Computed values

[PBEsol] S grain-boundary diffusion in the (11-21)[1-100] symmetric tilt GB of HCP Ru (remark: the same calculation in r2SCAN missed its lab check): energy of the substitutional S above the most stable state of S there = 0.00 eV, energy of the pair of substitutional S and a vacancy on Ru sites above the most stable state of S there = 1.48 eV, energy of the S interstitial or interstitialcy above the most stable state of S there = 2.31 eV